{"formula": "(1 1 0)-oriented B2 DyCd surface", "case": "5.3 Å thick", "xc": "PBEsol", "remark": "doubtful", "density of states N(E) averaged over approximately EF ± 0.2 eV [states/eV per atom]": 4.406}
{"formula": "(10-10)-oriented YRu2 surface", "sg": "P63/mmc", "case": "13.5 Å thick", "xc": "r²SCAN+SOC", "density of states N(E) averaged over approximately EF ± 0.2 eV [states/eV per atom]": 1.160}
{"formula": "Hf2Rh2Au", "sg": "P4/mbm", "xc": "optB86b-vdW", "remark": "doubtful", "density of states N(E) averaged over approximately EF ± 0.2 eV [states/eV per atom]": 0.769}
{"formula": "Rh2NiGa3", "sg": "P4/mmm", "case": "(110) surface, 8.5 Å film", "xc": "PBEsol", "density of states N(E) averaged over approximately EF ± 0.2 eV [states/eV per atom]": 0.413}
{"formula": "NbCoTe2", "sg": "Cmce", "case": "two-dimensional (2D) nanosheet, 2L", "xc": "PBEsol", "density of states N(E) averaged over approximately EF ± 0.2 eV [states/eV per atom]": 0.812}
{"formula": "LaPdPb", "sg": "P-62m", "xc": "r²SCAN", "density of states N(E) averaged over approximately EF ± 0.2 eV [states/eV per atom]": 0.330}
{"formula": "TaSn3S2Se6", "sg": "P2/m", "case": "sheet, 1 layer", "xc": "LDA", "density of states N(E) averaged over approximately EF ± 0.2 eV [states/eV per atom]": 0.158}
{"formula": "(0 0 1)-oriented Sc3Se surface", "sg": "Cmcm", "case": "4.2 Å thick", "xc": "vdW-DF3-opt2", "density of states N(E) averaged over approximately EF ± 0.2 eV [states/eV per atom]": 1.712}